{"compound": "gaseous WF3Cl2⁻", "system": "triplet, anion of: dichlorotrifluorotungsten", "method": "ωB97X-D3(BJ)", "zero point energy (ZPE) [eV]": 0.229, "harmonic frequency of the softest vibrational mode [cm^-1]": 100, "highest harmonic frequency [cm^-1]": 658}
{"compound": "one Se atom on free-standing pristine monolayer h-BN", "system": "where it lands", "method": "r2SCAN+rVV10", "separation from the middle plane of the host sheet [Å]": 2.16, "net Bader charge of selenium [e]": -0.20, "magnetic moment in the PAW sphere of Se [μB]": 0.00, "distance from the guest Se to the nearest N atom in the sheet [Å]": 2.04, "maximum displacement magnitude u_max among sheet atoms [Å]": 0.34, "total m_spin [Bohr magnetons]": 0.00}
{"compound": "ZrN (zirconium nitride)", "space_group": "Fm-3m", "system": "in shear on (111) along [11-2], other stresses relaxed", "method": "PBEsol", "true shear stress τ at γ = 1.4% [GPa]": 2.51, "true shear stress τ at γ = 3.5% [GPa]": 6.36, "true shear stress τ at γ = 7% [GPa]": 12.9, "true shear stress τ at γ = 10.5% [GPa]": 19.0, "true shear stress τ at γ = 14% [GPa]": 24.7, "true shear stress τ at γ = 17.5% [GPa]": 29.5}
{"compound": "monoclinic ZrO2", "space_group": "P21/c", "system": "Al on Zr's site, net spin 1 μB at charge 0 and 0 μB at charge -1", "method": "HISS", "remark": "the same atoms are lower as another defect; the carrier changes its orbital on the way; such barriers missed their lab check, and real ones can be far lower", "electron capture barrier Eb (classical, CCD, initial charge state q = 0) [eV]": 2.17, "electron capture barrier from Marcus theory (initial charge state 0) [eV]": 1.44}